Calculations on monoclinic B6 Mn1 V1 [Cm] with LDA yield a net moment of 0.09 μB/atom. With PBEsol+U, we obtain for monoclinic Mg4 Ni1 O5 [C2/m] (++− spin pattern) a net moment of 0.07 μB/atom.